First-principles data

Crystal, System, Method, Remark, Result
clean (-111)-oriented slab of monoclinic HfO2, "ligand transfer O* + COCl2 → O-COCl* + Cl*, which hands Cl to a top Hf atom (originally bonded to 6 O), A = 1.31 nm² per surface cell", r²SCAN+rVV10, the saddle may be that of another motion, zero-point correction to the activation barrier (from the adsorbed state) -0.01 eV; zero-point correction to the transition-state energy (relative to the separated reactants) 0.02 eV
Si(110) with all other surface sites terminated by H, "reaction Ga(CH3)2* + H* → GaCH3* + CH4(g) (elimination from an adsorbed fragment; the group's CH3 leaves with the other site's H) at two bonded surface atoms (Ge-Ga(CH3)2 and Ge-H), lateral cell size 1.25 nm²", r²SCAN+rVV10, -, zero-point correction to the activation barrier -0.08 eV; zero-point correction to the reaction energy (to the separated products) 0.02 eV
(111) surface of germanium with every outermost atom terminated by a single hydrogen atom, "etch step (*Ge)2Ge(OH)2 + H2O(g) → (*Ge)Ge(OH)3 + *GeH (H2O breaking the Ge-Ge back bond; once the site has reacted with 1 H2O), 1.25 nm² slab model", r²SCAN+rVV10, -, zero-point correction to the activation barrier (from the adsorbed state) -0.16 eV; zero-point correction to the transition-state energy (relative to the separated reactants) -0.06 eV; zero-point correction to the adsorption energy before reaction 0.11 eV; zero-point correction to the reaction energy (from the separated reactants to the product) -0.01 eV
OH-terminated α-cristobalite SiO2(101) with 4.9 OH nm⁻² as single silanols, "reaction O-AlMe2* + iPrOH → O-AlMe(OiPr)* + CH4 (co-reactant's ligand exchange; following O-H* + AlMe3 → O-AlMe2* + CH4; the grafted Al is bonded to one O and one OH of the surface), lateral cell size 1.63 nm²", r²SCAN+rVV10, -, zero-point correction to the activation barrier (from the adsorbed state) -0.13 eV; zero-point correction to the transition-state energy (relative to the separated reactants) -0.14 eV; zero-point correction to the adsorption energy before reaction -0.01 eV; zero-point correction to the reaction energy (from the separated reactants to the separated products) -0.06 eV
hydrogen-covered germanium (001) 2×1 surface, "reaction Si2H6(g) + H* → SiH3* + SiH4(g) (exchange with a surface group; the molecule's Si atom gives one of its own H atoms to the leaving group, and takes the surface's) at a surface Sn atom next to Ge, lateral cell area of 2.56 nm²", r²SCAN+rVV10, -, zero-point correction to the activation barrier (from the adsorbed state) -0.05 eV; zero-point correction to the transition-state energy (relative to the separated reactants) -0.01 eV; zero-point correction to the adsorption energy before reaction 0.04 eV; zero-point correction to the reaction energy (from the separated reactants to the separated products) 0.01 eV
bare Ta(110) facet, "reaction NH3 → NH2* + H* (dissociative adsorption), lateral cell area of 1.23 nm²", r²SCAN+rVV10, -, zero-point correction to the activation barrier (from the adsorbed state) -0.21 eV; zero-point correction to the transition-state energy (relative to the separated reactants) -0.11 eV; zero-point correction to the adsorption energy before reaction 0.10 eV; zero-point correction to the reaction energy (from the separated reactants to the product) -0.09 eV
hydroxylated rutile SnO2(110) at terminal and bridging OH coverages of 4.7 and 4.7 per nm², "reaction O-Ga(NMe2)2* + H2O → O-Ga(NMe2)(OH)* + HNMe2 (co-reactant's ligand exchange; following O-H* + Ga(NMe2)3 → O-Ga(NMe2)2* + HNMe2; the grafted Ga is bonded to one O and one OH of the surface), lateral cell area of 1.29 nm²", r²SCAN+rVV10, "a structure isn't fully relaxed; charge probably enters the slab's conduction band, so it's sensitive to the k-mesh and method; sensitive to the slab's thickness; the reference surface relaxed to a lower form; the starting surface has a lower form; the surface rearranged as it relaxed", zero-point correction to the activation barrier (from the adsorbed state) -0.11 eV
(110)-oriented GaAs with an otherwise clean surface and −1.5% in-plane biaxial strain, "reaction H* + H* → H2(g) (recombinative desorption) at two bonded surface atoms (Ga-H and As-H), lateral cell area of 1.31 nm²", r²SCAN+rVV10, -, zero-point correction to the activation barrier -0.08 eV; zero-point correction to the reaction energy (to the separated products) -0.12 eV
otherwise H-terminated Si(001)-(2×1), "reaction Si4H10(g) → Si2H5* + Si2H5* (dissociative adsorption) at neighbouring atoms of two dimers in one row (bare Si and bare Si), lateral cell area of 2.36 nm²", r²SCAN+rVV10, -, zero-point correction to the activation barrier (from the adsorbed state) 0.00 eV; zero-point correction to the transition-state energy (relative to the separated reactants) -0.02 eV; zero-point correction to the adsorption energy before reaction -0.02 eV; zero-point correction to the reaction energy (from the separated reactants to the product) 0.03 eV
bare Ni(111) facet, "reaction H2O → OH* + H* (dissociative adsorption), lateral cell area of 0.83 nm²", r²SCAN+rVV10, -, zero-point correction to the activation barrier (from the adsorbed state) -0.22 eV; zero-point correction to the transition-state energy (relative to the separated reactants) -0.14 eV; zero-point correction to the adsorption energy before reaction 0.08 eV; zero-point correction to the reaction energy (from the separated reactants to the product) -0.03 eV
bare Cu(111) facet, "reaction AlMe* → Al* + Me* (further dissociation; following AlMe3 → AlMe2* + Me* and then AlMe2* → AlMe* + Me*; the grafted Al is bonded to three Cu of the surface), lateral cell area of 0.88 nm²", r²SCAN+rVV10, -, zero-point correction to the activation barrier -0.04 eV; zero-point correction to the reaction energy -0.03 eV
bare (1-102) surface of α-Al2O3, "etch step *AlCl2 + HCl(g) → *AlCl2-Cl + H (on 1 Cl) (HCl splitting its H-Cl bond; once the site has reacted with 2 HCl), 1.22 nm² slab model", r²SCAN+rVV10, -, zero-point correction to the activation barrier (from the adsorbed state) -0.05 eV; zero-point correction to the transition-state energy (relative to the separated reactants) 0.00 eV; zero-point correction to the adsorption energy before reaction 0.04 eV
bare MgO(100), "ligand transfer O* + TiF4 → O-TiF3* + F*, which hands F to a top Mg atom (originally bonded to 5 O), 1.41 nm² cell", r²SCAN+rVV10, the saddle may be that of another motion, zero-point correction to the activation barrier (from the adsorbed state) -0.03 eV; zero-point correction to the transition-state energy (relative to the separated reactants) 0.02 eV
HfF4 surface with (100) orientation, "ligand transfer F* + SiCl3(CH3) → Cl* + SiFCl2(CH3), which hands Cl to a top Hf atom (originally bonded to 6 F), A = 1.52 nm² per surface cell", r²SCAN+rVV10, -, zero-point correction to the activation barrier (from the adsorbed state) 0.00 eV; zero-point correction to the transition-state energy (relative to the separated reactants) 0.03 eV; zero-point correction to the adsorption energy before reaction 0.03 eV; zero-point correction to the reaction energy (from the separated reactants to the separated products) 0.01 eV
bare β-Ga2O3(010), "etch step CH3F(g) → CH3 (on 1 O) + F (on 2 Ga), with the surface's Ga-O parted (CH3F breaking its C-F bond), 1.37 nm² cell", r²SCAN+rVV10, "the surface is metastable, as it has a lower form", zero-point correction to the activation barrier (from the adsorbed state) -0.08 eV; zero-point correction to the transition-state energy (relative to the separated reactants) -0.03 eV; zero-point correction to the adsorption energy before reaction 0.05 eV; zero-point correction to the reaction energy (from the separated reactants to the product) 0.07 eV
hydroxylated hexagonal La2O3(0001) with a surface OH concentration of 10.0 × 10¹⁴ cm⁻², "reaction O-H* + Zr(NEtMe)4 → O-Zr(NEtMe)3* + HNEtMe (first ligand exchange), lateral cell area of 1.20 nm²", r²SCAN+rVV10, crowded by its periodic images, zero-point correction to the activation barrier (from the adsorbed state) -0.10 eV; zero-point correction to the transition-state energy (relative to the separated reactants) -0.07 eV